1. delta-gallium selenide: DD-r²SCANH with spin-orbit coupling DD-r²SCANH direct–fundamental gap difference E_g,dir − E_g 0.00 eV
2. pentaniobium trisilicide (P6_3/mcm), spin-unpolarized: r2SCAN calculated band gap E_g 0.0 eV [experimental value: Nb5Si3 (I4/mcm): band gap 0 eV (metallic, no gap)]
3. CoRh2O4 (Fd-3m): r²SCAN+U net magnetic moment μ 0.0 μB per atom
4. Zr6P2N (C2/m): r2SCAN volumetric mass density 6.43 g/cm³, formation energy with respect to competing phases 27 meV atom⁻¹, cohesive energy 6.33 eV per atom, N(E_F) 0.54 per eV per atom